Calculated properties

## IGZO (InGaZnO₄) (P2/m), complex of an aluminum atom occupying a gallium lattice site and the oxygen vacancy (AlGa–VO), row-ordered Ga/Zn, charge state +2, at the O site coordinated to 1 Ga (1.94 Å) and 3 In (2.21–2.23 Å)
r²SCAN results
remark: such values missed their lab check, which had only other elements
initial-state chemical shift of the indium 3d binding energy for one atom 3.1 Å from the centre of the defect, referenced to the perfect lattice: 0.90 eV
In 3d ΔBE (initial state, defective minus perfect crystal, 2-atom average at 3.2 Å from the defect center): 0.98 eV
Ga 2p ΔBE (initial state, defective minus perfect crystal, 2-atom average at 3.3 Å from the defect center): 0.55 eV
Zn 2p ΔBE (initial state, defective minus perfect crystal, 2-atom average at 4.0 Å from the defect center): 0.88 eV
initial-state chemical shift of the gallium 2p binding energy for one atom 4.0 Å from the centre of the defect, referenced to the perfect lattice: 0.89 eV